With DD-PBE0 on HSE06 geometries, we obtain for a Cl atom occupying an O lattice site adjacent to a F atom occupying an O lattice site (Cl<sub>O</sub>–F<sub>O</sub>) in monoclinic zirconia (space group P2<sub>1</sub>/c) (charge -1, spin 1/2, on the O site with 3 Zr at a mean 2.09 Å and the O site with 3 Zr at a mean 2.09 Å, about C1 symmetry, nucleus: Zr with 6 O at 2.09 to 2.37 Å and 1 Cl at 2.49 Å, with the most spin) (remark: hardly checked against measurements for such a metal; this charge is never the stable one; much of the isotropic part may be the PAW potential's error; the isotropic part is numerically unsure by about 3 MHz; the orbital term is left out, and may be large; the isotropic part lacks core polarization) an a<sub>iso</sub>(⁹¹Zr) of 50.3 MHz.